First-principles data

Si: the Si(001) surface with 1 Al and 3 N added, structure d2ca65 by DFT-r2SCAN → energy relative to the starting structure -1.07 eV